We ran HSE06-D3(BJ)//r2SCAN+rVV10 on the reaction Hf(tfac)2* + Htfac(g) → Hf(tfac)3* + H* (on O) (tfac = trifluoroacetylacetonate) at a top Hf atom (originally bonded to 5 O) on bare a-HfO2 (1.19 nm² cell) (remark: not checked against measurements; a state may be metastable; crowded by its periodic images; one patch of a glass that a learned potential made) and found that its reaction energy of the ligand's uptake is -0.75 eV.
When the reaction Al(acac)* + F* + Sn(acac)2(g) → Al(acac)2* + SnF(acac)(g) at a top Al atom (originally bonded to 5 F) on α-AlF3(01-12) at its fivefold site (1.92 nm² cell) is calculated with HSE06-D3(BJ)//r2SCAN+rVV10 (remark: not checked against measurements; a state may be metastable), the reaction energy of the ligand's uptake is 0.25 eV.
We ran HSE06-D3(BJ)//r2SCAN+rVV10 on the reaction Al(OCH3)* + CH3OH(g) → Al(OCH3)2* + H* (on O) at a top Al atom (originally bonded to 3 O) on clean (0001) facet of α-Al2O3 (1.37 nm² cell) (remark: not checked against measurements) and found that its reaction energy of the ligand's uptake is -2.40 eV.